According to r2SCAN, changchengite (IrBiS) has a Kurtz–Perry effective second-harmonic generation coefficient dKP of 83.7 pm/V, a maximum second-order NLO coefficient d for co-polarized fundamental and SH waves of 114 pm/V, a refraction index of 4.404 and a Miller coefficient of 0.013 pm/V.
At the r2SCAN level, YBiTe3 (R3m) shows a Kurtz–Perry effective second-harmonic generation coefficient dKP of 184 pm/V, a maximum second-order NLO coefficient d for co-polarized fundamental and SH waves of 256 pm/V and a Miller coefficient of 0.101 pm/V.
At the r2SCAN level, Na3Ca3InP4 (P63mc) shows a Kurtz–Perry effective second-harmonic generation coefficient dKP of 14.9 pm/V, a maximum second-order NLO coefficient d for co-polarized fundamental and SH waves of 17.0 pm/V and a Miller coefficient of 0.085 pm/V.
According to r2SCAN, BaSrTeS (R3m) has a Kurtz–Perry effective second-harmonic generation coefficient dKP of 1.94 pm/V, a maximum second-order NLO coefficient d for co-polarized fundamental and SH waves of 2.69 pm/V and a Miller coefficient of 0.030 pm/V.